Calculated properties

[r²SCAN] PdPtSi2 (011) (P2_1/m, #11): γ_surf = 1.21 J/m^2
[r²SCAN] orthorhombic HoNiO3 (100): γ_surf = 1.58 J/m^2
[PBEsol] InScZr2 (116) (I4/mmm, #139): γ_surf = 1.72 J/m^2
[r²SCAN+rVV10] PbTe4Y2 (001) (P2/m, #10): γ_surf = 0.30 J/m^2
[r²SCAN+rVV10] Bi2MgO6Sn (110) (P2_1/c, #14): γ_surf = 1.17 J/m^2
[r²SCAN] O3Rb (001) (P2_1/c, #14) (remark: may be polar): γ_surf = 0.09 J/m^2
[r²SCAN+rVV10] Cd2SSe2Zn (110) (Cmc2_1, #36): γ_surf = 0.49 J/m^2
[r²SCAN] GeRb2S3 (110) (C2/m, #12): γ_surf = 0.19 J/m^2